* Mg3CrN4 (Pmn21): DFT (r2SCAN) (remark: without LO-TO splitting) highest zone-center phonon 878 cm-1
* orthorhombic AgTaO3 (Cmcm): DFT (r2SCAN) (remark: has imaginary modes; without LO-TO splitting) highest zone-center phonon 930 cm-1
* Sr2Ag2TeSF2 (P4mm): DFT (r2SCAN) (remark: without LO-TO splitting) highest zone-center phonon 295 cm-1
* LiGaCl3 (Pnma): DFT (r2SCAN) (remark: without LO-TO splitting) highest zone-center phonon 370 cm-1
* Cs2Li2SiO4 (P-1): DFT (r2SCAN) (remark: without LO-TO splitting) highest zone-center phonon 956 cm-1
* 4H-BaRhO3 (P63/mmc): DFT (r2SCAN) (remark: has imaginary modes; without LO-TO splitting) highest zone-center phonon 614 cm-1
* ordered HgSn0.5Si0.5As2 (I-4): r²SCAN+rVV10 (remark: without LO-TO splitting) highest zone-center phonon 368 cm-1
* Ba(BrO3)2 (Fdd2): DFT (r2SCAN) (remark: without LO-TO splitting) highest zone-center phonon 846 cm-1
* BiP3O9 (C2221): DFT (r2SCAN) (remark: without LO-TO splitting) highest zone-center phonon 1259 cm-1
* Nd3NbO7 (Pnma): DFT (r2SCAN) (remark: without LO-TO splitting) highest zone-center phonon 845 cm-1
* Nb2Ru3Si2 (R3m): DFT (r2SCAN) (remark: without LO-TO splitting) highest zone-center phonon 325 cm-1
* CuAl5Se8 (F-43m): DFT (r2SCAN) (remark: without LO-TO splitting) highest zone-center phonon 391 cm-1
* La2GeMoO8 (I-4): DFT (r2SCAN) (remark: without LO-TO splitting) highest zone-center phonon 901 cm-1
* pyrochlore Pr2Sn2O7: DFT (r2SCAN) (remark: without LO-TO splitting) highest zone-center phonon 697 cm-1
* PbMnO3 (Pm-3m): r²SCAN+U (remark: has imaginary modes; without LO-TO splitting) highest zone-center phonon 482 cm-1
* rhombohedral pyrochlore La3Zn2Sb3O14: DFT (r2SCAN) (remark: has imaginary modes; without LO-TO splitting) highest zone-center phonon 748 cm-1